First-principles data

tetragonal VFeNiGa (No. 119)
functional: r²SCAN
states at the Fermi level per eV per atom of its element (V 3d): 1.08
states at the Fermi level per eV per atom of its element (Fe 3d): 0.35
states at the Fermi level per eV per atom of its element (Ni 3d): 0.82
states at the Fermi level per eV per atom of its element (Ga 4s): 0.011
states at the Fermi level per eV per atom of its element (Ga 4p): 0.17

tetragonal HfZrMnCo (No. 99)
functional: r²SCAN
theoretical band gap with spin-orbit coupling: 0.00 eV